Computed values

At the PBEsol level, the neutral Cu vacancy in SnInCu (R-3m, No. 166) (24-atom supercell, elemental reference states) shows a defect formation energy of 0.31 eV.

According to vdW-DF-cx, the neutral Te vacancy (next to 2 Sn and 3 Y) in SnAgYTe3 (P21/m, No. 11) (24-atom supercell, elemental reference states) (remark: doubtful: it includes the strain energy of another functional's geometry) has a defect formation energy of 3.37 eV.

According to r2SCAN, a neutral interstitial O atom in ordered Ga0.75Al0.25P0.5As0.5 (Amm2, No. 38) (32-atom supercell, elemental reference states) has a defect formation energy of -1.97 eV.

At the PET-OMat-S+D3(BJ) (machine-learned potential) level, a neutral Te vacancy in Ga2TeSe (P-6m2) (32-atom cell, from the pure elements) shows a defect formation energy of 2.12 eV.

According to MACE-MPA-0 (machine-learned potential), a neutral interstitial O atom in Cu2YBaGe2 (P-3m1, No. 164) (24-atom supercell, elemental reference states) has a defect formation energy of -3.41 eV.

At the PBEsol level, a neutral Ta vacancy in Ta2WMoP4 (P-6m2) (32-atom cell, from the pure elements) shows a defect formation energy of 3.16 eV.

According to r2SCAN, the neutral Ni vacancy in Ni2PtRh5 (I4/mmm, No. 139) (32-atom supercell, elemental reference states) has a defect formation energy of 1.74 eV.

According to MACE-MPA-0+D3(BJ) (machine-learned potential), a neutral Mg antisite on the Zn site (site 3 of 3) in ordered Mg0.5Zn0.5Se (Cm, No. 8) (24-atom supercell, elemental reference states) has a defect formation energy of -1.13 eV.

At the AM05 level, the neutral Ti vacancy in ZnPt9Ti2 (P4/mmm, No. 123) (24-atom supercell, elemental reference states) (remark: doubtful: it includes the strain energy of another functional's geometry) shows a defect formation energy of 4.92 eV.

According to PBEsol, a neutral N vacancy (next to 1 Ga and 3 In) in In4GaAlN6 (R3) (24-atom cell, from the pure elements) has a defect formation energy of 1.61 eV.

According to PET-MAD-S 1.6+D3(BJ) (machine-learned potential), the neutral B vacancy (site 5 of 5) in Ga2B5P6Sb (R3m, No. 160) (42-atom supercell, elemental reference states) (remark: doubtful: a label or description may not fit the structure that was computed) has a defect formation energy of 1.04 eV.

According to OFR2, the neutral Zr vacancy in NbZrGe2Sb2 (P4mm, No. 99) (24-atom supercell, elemental reference states) (remark: doubtful: it includes the strain energy of another functional's geometry) has a defect formation energy of 3.93 eV.

According to r2SCAN+D3(BJ)-ATM, a neutral Nb-on-Ta antisite (site 1 of 2) in Ta2NbVO10 (Amm2) (28-atom cell, from the pure elements) has a defect formation energy of 0.63 eV.

According to HSE06, a neutral native Sn interstitial in Sn3Pb5SSe7 (Pm, No. 6) (32-atom supercell, elemental reference states) (remark: doubtful: it includes the strain energy of another functional's geometry) has a defect formation energy of 2.48 eV.

At the r2SCAN level, the neutral Zr vacancy in GaFeZr4 (P4/mcc, No. 124) (24-atom supercell, elemental reference states) shows a defect formation energy of 2.89 eV.

At the r2SCAN level, a neutral Si-on-Ru antisite (site 3 of 5) in Ru4Ge3Si3 (C2) (40-atom cell, from the pure elements) shows a defect formation energy of 3.66 eV.

According to r2SCAN, a neutral Zn-on-Si antisite (next to 1 Si and 2 Zn) in Y3Zn2Si4 (C2/m) (27-atom cell, from the pure elements) has a defect formation energy of 0.63 eV.

According to r2SCAN, the neutral Te vacancy (next to 1 Mn and 5 Sn) in Sn4MnTe5 (I4, No. 79) (30-atom supercell, elemental reference states) (remark: not the ground state; doubtful: it includes the strain energy of another functional's geometry) has a defect formation energy of 1.61 eV.

At the r2SCAN+rVV10 level, a neutral Ca vacancy in Ca2La3Sn3 (P63/mcm) (32-atom cell, from the pure elements) shows a defect formation energy of 1.72 eV.

According to rev-vdW-DF2, a neutral Al-on-Ti antisite in Ti6Ru7Al16 (Fm-3m) (29-atom cell, from the pure elements) (remark: doubtful: it includes the strain energy of another functional's geometry) has a defect formation energy of -1.09 eV.

According to r2SCAN, the neutral Pd vacancy (site 1 of 3) in Pd4MgCa2Sb3 (P-4m2, No. 115) (30-atom supercell, elemental reference states) has a defect formation energy of 1.06 eV.

According to SevenNet-l3i5 (machine-learned potential), a neutral Mg vacancy (site 2 of 3) in Mg5ZnO6 (P-3m1) (48-atom cell, from the pure elements) has a defect formation energy of 7.33 eV.

According to r2SCAN+rVV10, a neutral Te-on-Pt antisite (site 3 of 3) in TaPt3Se6Te2 (P3m1) (36-atom cell, from the pure elements) (remark: doubtful: it includes the strain energy of another functional's geometry) has a defect formation energy of 1.80 eV.

At the PET-OMat-S (machine-learned potential) level, a neutral P antisite on the Al site (next to 1 P and 3 Sb) in ordered AlP0.4As0.2Sb0.4 (Cm, No. 8) (30-atom supercell, elemental reference states) shows a defect formation energy of 1.66 eV.